First-principles data

r2SCAN meta-GGA run on Fe2CuGe2 [Pmma] finished: ΔHf = 0.01 eV atom⁻¹
r2SCAN meta-GGA run on Mn-Ni-Pd compound MnNi2Pd [P4/mmm, tetragonal] finished: ΔHf = -0.21 eV atom⁻¹
r2SCAN meta-GGA run on Zr6ZnTe2 (zirconium zinc telluride) [P-62m, hexagonal] finished: ΔHf = -0.61 eV atom⁻¹
r2SCAN meta-GGA run on K4PaO5 (potassium protactinium oxide) [P-1, triclinic] finished: ΔHf = -2.34 eV atom⁻¹
r²SCAN+U run on CaAcPuO6 (calcium actinium plutonium oxide) [P-31c, trigonal] finished: ΔHf = -3.02 eV atom⁻¹
r2SCAN meta-GGA run on Sr-Pd-Zn compound Sr3Pd3Zn [Cmcm, orthorhombic] finished: ΔHf = -0.61 eV atom⁻¹
r2SCAN meta-GGA run on SrNiIO6 [C2, monoclinic] finished: ΔHf = -1.32 eV atom⁻¹
r2SCAN meta-GGA run on La-Sc-Mg compound La3ScMg4 [P4/mmm, tetragonal] finished: ΔHf = -0.08 eV atom⁻¹
r2SCAN meta-GGA run on Hf-Ni-Ag compound HfNi4Ag [F-43m, cubic] finished: ΔHf = -0.32 eV atom⁻¹
r²SCAN+rVV10 run on Ba5Bi3Cl (barium bismuth chloride) [I4/mcm, tetragonal] finished: ΔHf = -1.45 eV atom⁻¹
r2SCAN meta-GGA run on Hf-Co-Rh compound HfCo4Rh [F-43m, cubic] finished: ΔHf = -0.27 eV atom⁻¹
r2SCAN meta-GGA run on Nb-Fe-Ga compound NbFe4Ga [F-43m, cubic] finished: ΔHf = -0.06 eV atom⁻¹
r²SCAN+U+rVV10 run on RbPbMn2I8 (rubidium lead manganese iodide) [P-3, trigonal] finished: ΔHf = -0.80 eV atom⁻¹
r²SCAN+rVV10 run on C4H12N4O7Zn [P-1, triclinic] finished: ΔHf = -0.43 eV atom⁻¹
r2SCAN meta-GGA run on TlCuMnSe2 (thallium copper manganese selenide) [I-4m2, tetragonal] finished: ΔHf = -0.60 eV atom⁻¹
r2SCAN meta-GGA run on Ti2AlSi2 [P4/mbm] finished: ΔHf = -0.58 eV atom⁻¹
r2SCAN meta-GGA run on Y2RuAl4Ge2 (yttrium ruthenium aluminum germanide) [I4/mmm, tetragonal] finished: ΔHf = -0.75 eV atom⁻¹
r2SCAN meta-GGA run on Zr-Zn compound ZrZn2 [P63/mmc, hexagonal] finished: ΔHf = -0.36 eV atom⁻¹; vs experiment: ZrZn2 (Fd-3m): formation enthalpy = -148 kJ/mol (298 K)
r2SCAN meta-GGA run on Y-Mg-Rh-Ga compound Y3Mg3RhGa2 [P-62m, hexagonal] finished: ΔHf = -0.58 eV atom⁻¹
r2SCAN meta-GGA run on AgBO2 [C2/m, monoclinic] finished: ΔHf = -1.61 eV atom⁻¹
r2SCAN meta-GGA run on W-Mn-Al compound WMn4Al [F-43m, cubic] finished: ΔHf = 0.06 eV atom⁻¹
r²SCAN+rVV10 run on In2GaI5 (indium gallium iodide) [Cm, monoclinic] finished: ΔHf = -0.47 eV atom⁻¹
r²SCAN+U+rVV10 run on Fe2ZrI8 (iron zirconium iodide) [C2/m, monoclinic] finished: ΔHf = -0.67 eV atom⁻¹
r2SCAN meta-GGA run on CsDy(SeO4)2 [P-3, trigonal] finished: ΔHf = -1.71 eV atom⁻¹